{"compound": "tetragonal ZrNb2Mo", "space_group": "P4/mmm, No. 123", "method": "r2SCAN meta-GGA", "average Bader charge of Zr [e]": 0.72, "average Bader charge of Nb [e]": -0.03, "average Bader charge of Mo [e]": -0.66}
{"compound": "trigonal AgNb(AsO4)2", "space_group": "P-3m1, No. 164", "method": "r2SCAN meta-GGA", "average Bader charge of Ag [e]": 0.76, "average Bader charge of Nb [e]": 3.00, "average Bader charge of As [e]": 2.90, "average Bader charge of O [e]": -1.19}
{"compound": "monoclinic AcSbO4", "space_group": "P21/c, No. 14", "method": "r2SCAN meta-GGA", "average Bader charge of Ac [e]": 2.38, "average Bader charge of Sb [e]": 3.03, "average Bader charge of O [e]": -1.35}
{"compound": "monoclinic RbCu2(CN)3·H2O", "space_group": "P21/c, No. 14", "method": "r2SCAN+rVV10", "average Bader charge of Rb [e]": 0.89, "average Bader charge of Cu [e]": 0.74, "average Bader charge of C [e]": 0.73, "average Bader charge of O [e]": -1.22, "average Bader charge of N [e]": -1.51, "average Bader charge of H [e]": 0.60}
{"compound": "tetragonal Na2UF8", "space_group": "I4/mmm, No. 139", "method": "r2SCAN meta-GGA", "average Bader charge of Na [e]": 0.92, "average Bader charge of U [e]": 3.34, "average Bader charge of F [e]": -0.65}
{"compound": "C16H19NO3S", "space_group": "P21", "method": "r2SCAN+rVV10", "average Bader charge of C [e]": 0.08, "average Bader charge of H [e]": 0.05, "average Bader charge of O [e]": -1.33, "average Bader charge of N [e]": -1.38, "average Bader charge of S [e]": 3.19}
{"compound": "orthorhombic Ca5In2Ga2", "space_group": "Cmce, No. 64", "method": "r2SCAN meta-GGA", "average Bader charge of Ca [e]": 1.31, "average Bader charge of In [e]": -1.63, "average Bader charge of Ga [e]": -1.63}
{"compound": "AgF3", "space_group": "Pnma", "method": "r2SCAN meta-GGA", "average Bader charge of Ag [e]": 1.65, "average Bader charge of F [e]": -0.55}